Formula  Theory  Distance to the nearest Pt atom (at the easiest hop's saddle) [Å]  Height above the clean surface's outermost atom (at the easiest hop's saddle) [Å]  Bader charge (at the easiest hop's saddle) [e]  Magnitude of its Hirshfeld spin moment (at the easiest hop's saddle) [μB]
single Ir atom adsorbed on Pt(111)  r²SCAN+rVV10  2.43  1.75  0.14  1.60